Computed values

## orthorhombic Mg₃V₂O₈ [Cmce, No. 64]
r2SCAN+rVV10 results
magnetization M: 0.00 μB/atom

## tetragonal ZnInAlSe₄ [I4̄, No. 82]
HSE results
calculated Eg (direct): 2.43 eV
bandgap calculated with spin–orbit coupling (SOC): 2.29 eV